Task: estimate the HSE result for zinc incorporated on the indium sublattice (site 1 of 5) in Ba2AgIn7 (C222) (1 of 21 replaced).
Answer: electronic density of states near the Fermi level (within about 0.4 eV) 0.339 states/eV per atom